crystal & space group & system & theory & lattice parameter a [Å] & lattice parameter b [Å] & unit-cell parameter c [Å] & ⟨d⟩ from the doped site to its 17 NNs [Å] & volume change per atom [%] \\
\hline
Al$_{4}$NiPt$_{3}$Sr$_{2}$ & C222, orthorhombic & Hf-on-Sr substitution (Hf$_{Sr}$), 1 in 6 & r²SCAN & 6.057 & 6.120 & 10.14 & 3.253 & -2.692 \\